In2Al3P5(11-20) surface in R3m, 4.0 Å film by DFT-PBEsol => ionization potential 5.77 eV
Ta2CuCo3Al3 in Amm2 by MACE-MPA-0 (machine-learned potential) => energy of formation -0.30 eV per atom